{"formula": "trigonal Bi2 Te3", "sg": "No. 164", "case": "(0001) in-plane biaxial strain of +2%, no out-of-plane cell relaxation", "xc": "HSE06+D3", "calculated smallest direct gap [eV]": 1.064, "energy relative to the unstrained cell [meV/atom]": 6.640, "mean in-plane stress, positive in tension [GPa]": 1.422, "observed": "unstrained Bi2 Te3 (R-3m): smallest direct gap = 0.18 eV"}
{"formula": "monoclinic Cu1 F4 Ge1", "sg": "No. 15", "xc": "hybrid DFT (HSE06)", "calculated band gap [eV]": 3.29}
{"formula": "orthorhombic Fe1 Pd14 Pt1", "sg": "No. 38", "xc": "DFT (r2SCAN)", "net moment [μB/atom]": 0.58}
{"formula": "Mo3InO9", "sg": "P6mm", "xc": "rVV10+SOC", "density of states within about 0.4 eV of the Fermi level [states/eV per atom]": 0.277, "largest spin moment on one atom [μB]": 0.292, "largest orbital moment on one atom, in size [μB]": 0.039}